First-principles data

* Eu2Ti2O7 (space group Fd-3m): r2SCAN meta-GGA opposite-spin valence band edge below the VBM 0.53 eV, energy separation between the spin-up and spin-down conduction band minima 2.43 eV
* Y8CoZn2 (space group C2/m, monoclinic): r2SCAN meta-GGA bulk modulus 51 GPa